Computed values

## W3Mo5 [Pmmm, no. 47], substitutional Nb on the W site (next to 6 Mo and 2 W), 16.7% Nb doping
DFT-PBE results
cell parameter a: 3.177 Å
unit-cell edge length b: 4.484 Å
unit-cell parameter c: 9.003 Å
doped-site bond distance d_avg, averaged over the 8 nearest neighbours: 2.760 Å
volume change per atom: 0.496 %

## (010) Ti2HfCN2 surface [Imm2, no. 44], 8.7 Å thin film
DFT-PBEsol results
surface formation energy: 1.6 J/m²

## BaTiO3 [Pmm2, no. 25], neutral Ba vacancy, +1.5% biaxial strain in the (100) plane, 30-atom supercell
DFT-PBEsol results
average outward breathing displacement of the defect's nearest neighbours: 0.044 Å
largest host-atom relaxation distance: 0.073 Å

## 4H-SiC, neutral C antisite on the Si site (site 2 of 2), simulation box of 32 atoms
DFT-HSE06 results
calculated largest E_g near the Fermi energy: 2.395 eV
calculated highest occupied to lowest unoccupied eigenvalue gap: 2.395 eV
measured: undoped SiC (4H, P63mc): band gap = 3.2 eV (298 K)

## naquite (FeSi), (001) surface, 8.8 Å thin film
DFT-PBE results
remark: doubtful
work function φ: 4.6 eV

## Al4As3P [P-43m]
PBEsol+D3 results
directional harmonic mean hole mass ⟨1/m_h*⟩⁻¹: 0.257 m₀
mixing enthalpy with respect to F-43m AlAs and F-43m AlP: 5.012 meV atom⁻¹

## (010) In4AlSb5 surface [Cm, no. 8], 4.6 Å thin film
DFT-r2SCAN results
conduction band minimum below the vacuum level: 3.7 eV

## (001) B1 LiH surface, 16.1 Å thin film
PBE0@PBE results
calculated minimum direct band gap: 4.294 eV

## (0001) LuF3 surface [P-3c1, no. 165], 6.8 Å thin film
DFT-PBEsol results
surface formation energy: 0.5 J/m²

## B6P [R-3m]
r2SCAN+D3(BJ) results
calculated minimum direct band gap: 2.736 eV

## (001) RuNi2Si6 surface [Immm, no. 71], 11.6 Å thin film
DFT-r2SCAN results
remark: doubtful: it includes the strain energy of another functional's geometry
surface formation energy: 1.8 J/m²

## HfZr2N3 [I4/mmm, no. 139]
rev-vdW-DF2 results
remark: doubtful: it includes the strain energy of another functional's geometry
formation energy: -2.0 eV/atom

## Ga3AsSb2 [I-4m2], (100) surface, 6.3 Å film
DFT (LDA) results
remark: doubtful: it includes the strain energy of another functional's geometry
surface formation energy: 0.7 J/m²

## V2TaMoSi4 [Pmm2, no. 25], substitutional Zr on the vanadium site (next to 6 Si, 4 Ta and 2 V), 25% Zr doping
DFT-PBEsol results
cell parameter a: 2.936 Å
unit-cell edge length b: 7.871 Å
unit-cell parameter c: 5.062 Å
doped-site bond distance d_avg, averaged over the 12 nearest neighbours: 2.823 Å
volume change per atom: 4.765 %

## (110) LiSi2N3 surface [Cmc2_1, no. 36], 4.6 Å thin film
DFT-PBEsol results
remark: doubtful: it includes the strain energy of another functional's geometry
surface formation energy: 1.8 J/m²

## YNbO4 [P2/c, no. 13]
DFT-PBEsol results
directional harmonic mean hole mass ⟨1/m_h*⟩⁻¹: 1.721 m₀

## VAg3 [Pm-3m], (111) surface, 9.5 Å film
DFT (LDA) results
work function φ: 4.6 eV

## zinc-blende InSb [F-43m], (110) surface, 9.2 Å film
DFT-PBEsol results
calculated band gap E_g: 0.7 eV
measured: bulk InSb (zincblende, F-43m): band gap = 0.18 eV (298 K)

## PdTe2 [Pa-3, no. 205], substitutional Ir on the Pd site, 1 out of 8
DFT-PBE results
cell parameter a: 6.668 Å
doped-site bond distance d_avg, averaged over the 6 nearest neighbours: 2.686 Å
volume change per atom: -0.477 %

## AlInN2 [P-4m2, no. 115]
DFT-PBEsol results
mass density: 5.518 g/cm3
average distance from each atom to its closest neighbor: 1.977 Å
In–neighbour distance averaged over the 4 closest atoms: 2.136 Å
Al–neighbour distance averaged over the 4 closest atoms: 1.924 Å

## Ti2Mo2CN [Imm2, no. 44]
SevenNet-0 (machine-learned potential) results
remark: without LO-TO splitting
ω_max(Γ): 570 1/cm

## Na3LiCl4 [P-43m, no. 215]
DFT-PBE results
formation energy: -1.8 eV/atom

## TaNbAsP [Imm2], (010) surface, 8.5 Å film
SevenNet-0 (machine-learned potential) results
surface formation energy: 1.9 J/m²

## SnGeBi4Te8 [C2/m, no. 12]
rev-vdW-DF2 results
directional harmonic mean hole mass ⟨1/m_h*⟩⁻¹: 0.089 m₀

## CuFe2O4 [Fd-3m, no. 227]
PBE+U results
total magnetic moment per atom: 1.3 μB/atom
measured: saturation moment per atom = 0.186 μB (inverse spinel)

## (111) diamond-cubic Ge surface, 13.3 Å layer with hydrogen surface passivation
DFT-r2SCAN results
E_vac − E_VBM: 4.6 eV

## Hf2ZrS3Se3 [Cm, no. 8]
PET-OMAD-S+D3(BJ) (machine-learned potential) results
frequency of the lowest Γ-point optical mode (negative values denote imaginary frequencies): 60.81 1/cm

## (11-20) TiMoN2 surface [P-6m2, no. 187], 5.7 Å thin film
DFT (LDA) results
remark: doubtful: it includes the strain energy of another functional's geometry
surface formation energy: 3.3 J/m²

## InSbSe3, freestanding sheet
DFT-PBE results
remark: doubtful
E_vac − E_VBM: 5.8 eV

## Hg6Se5Te [P3m1, no. 156], neutral Hg vacancy (site 3 of 6), simulation box of 36 atoms
DFT-PBE results
remark: doubtful
net spin magnetic moment per cell: 0.179 Bohr magnetons
highest spin magnetic moment among all atomic sites: 0.016 Bohr magnetons

## Sn3GeO8 [Pmmm, no. 47], substitutional N on the O site (site 3 of 4), 1 out of 16
r2SCAN+rVV10 results
net spin magnetic moment per cell: 1 Bohr magnetons
highest spin magnetic moment among all atomic sites: 0.622 Bohr magnetons

## Mg2GeSiN4 [Pc]
DFT (LDA) results
electron effective mass m*: 0.31 m₀